DFT results

Within rev-vdW-DF2, a (11-20) film of Ca2N (about 7 Å thick, with Mg for the outermost Ca) (remark: doubtful: the pseudopotential, basis or grid may have caused an error) is found to have an E$_{vac}$ − E$_F$ of 3.11 eV.

Within vdW-DF3-opt2, MgTi$_2$C(11-20) (space group P6$_3$/mmc) (7.7 Å slab) is found to have an E$_{vac}$ − E$_F$ of 3.64 eV.

The (100) surface of V3Mo8 (space group C2/m) (9.4 Å film) was studied in LDA, where its E$_{vac}$ − E$_F$ equals 4.59 eV.

Within r²SCAN+D3(BJ)-ATM, MgLa$_2$Al(110) (space group P4/mmm) (10.7 Å slab) (remark: doubtful: the cells may differ in a second way, such as a distortion that only some of them made, so their differences needn't come from the stated change) is found to have an E$_{vac}$ − E$_F$ of 2.94 eV.